Compound, Space group, Theory, Lanthanum 5d density of states at the Fermi energy per eV per lanthanum atom, Lanthanum 4f density of states at the Fermi energy per eV per lanthanum atom, Palladium 4d density of states at the Fermi energy per eV per palladium atom, Platinum 5d density of states at the Fermi energy per eV per platinum atom, Gallium 4s density of states at the Fermi energy per eV per gallium atom, Gallium 4p density of states at the Fermi energy per eV per gallium atom
La2PdPt3Ga4, #115, DFT (r2SCAN), 0.87, 0.10, 0.31, 0.29, 0.062, 0.59